In experiments on La5B2N6 (monoclinic), the density is 6.55 g/cm³ (X-ray density). We ran DFT-r2SCAN on La5B2N6 (#12) and found that its shear modulus is 72.2 GPa, its Young's modulus is 184 GPa, its Poisson ratio is 0.27, its density is 6.56 g/cm³, its hydrostatic bulk modulus is 134 GPa and its universal anisotropy index is 0.15.

We ran DFT-r2SCAN on Hf2CoCu3Al2 (#156) and found that its shear modulus is 82.0 GPa, its Young's modulus is 207 GPa, its Poisson ratio is 0.26, its density is 9.25 g/cm³, its hydrostatic bulk modulus is 144 GPa and its universal anisotropy index is 0.02.

We ran DFT-r2SCAN on TiRhZn6 (#187) and found that its shear modulus is 47.7 GPa, its Young's modulus is 127 GPa, its Poisson ratio is 0.34, its density is 8.08 g/cm³, its hydrostatic bulk modulus is 129 GPa and its universal anisotropy index is 0.73.

We ran DFT-r2SCAN on Ti6Ga2C (P4/mmm) and found that its shear modulus is 81.0 GPa, its Young's modulus is 203 GPa, its Poisson ratio is 0.25, its density is 5.34 g/cm³, its hydrostatic bulk modulus is 136 GPa and its universal anisotropy index is 0.17.

When YCoRu2Ga4 (#166) is calculated with DFT-r2SCAN, the shear modulus is 58.1 GPa, the Young's modulus is 151 GPa, the Poisson ratio is 0.30, the density is 8.29 g/cm³, the hydrostatic bulk modulus is 117 GPa and the universal anisotropy index is 2.0.

We ran DFT-r2SCAN on CaAu4Si2 (Cmmm) and found that its shear modulus is 25.9 GPa, its Young's modulus is 71.8 GPa, its Poisson ratio is 0.38, its density is 11.3 g/cm³, its hydrostatic bulk modulus is 100 GPa and its universal anisotropy index is 2.2.

When K2C2O4 (Pbam) is calculated with DFT-r2SCAN, the shear modulus is 11.7 GPa, the Young's modulus is 31.7 GPa, the Poisson ratio is 0.36, the density is 2.43 g/cm³, the hydrostatic bulk modulus is 35.4 GPa and the universal anisotropy index is 10.

We ran DFT-r2SCAN on Rh2GeSb (#31) and found that its shear modulus is 77.3 GPa, its Young's modulus is 200 GPa, its Poisson ratio is 0.29, its density is 9.83 g/cm³, its hydrostatic bulk modulus is 161 GPa and its universal anisotropy index is 0.21.

We ran DFT-r2SCAN on LaIrGeSi2 (#107) and found that its shear modulus is 66.4 GPa, its Young's modulus is 169 GPa, its Poisson ratio is 0.27, its density is 8.14 g/cm³, its hydrostatic bulk modulus is 123 GPa and its universal anisotropy index is 0.04.

When Mo2Ni3Pt4 (#12) is calculated with DFT-r2SCAN, the shear modulus is 112 GPa, the Young's modulus is 296 GPa, the Poisson ratio is 0.32, the density is 15.5 g/cm³, the hydrostatic bulk modulus is 271 GPa and the universal anisotropy index is 0.82.

Measurements on Y2Se3 (Fddd) find a density of 5.13 g/cm³. When yttrium sesquiselenide (#15) is calculated with r2SCAN+rVV10, the shear modulus is 30.3 GPa, the Young's modulus is 75.6 GPa, the Poisson ratio is 0.25, the density is 4.84 g/cm³, the hydrostatic bulk modulus is 48.6 GPa and the universal anisotropy index is 0.87.

When MgAs2Te4 (#166) is calculated with r2SCAN+rVV10, the shear modulus is 21.1 GPa, the Young's modulus is 53.0 GPa, the Poisson ratio is 0.25, the density is 5.82 g/cm³, the hydrostatic bulk modulus is 32.5 GPa and the universal anisotropy index is 1.2.